Compound  Symmetry  Method  Electronic DOS in a window of about ±0.4 eV centered on the Fermi energy [states/eV per atom]
Y5Ge2O12  No. 12  DFT (r2SCAN)  0.642
niobium chromium germanide NbCr6Ge6  No. 191  SCAN  0.825